ScMnSi (P6̄2m, No. 189) (without spin polarization) was studied in DFT (r2SCAN), where its bulk modulus equals 149 GPa.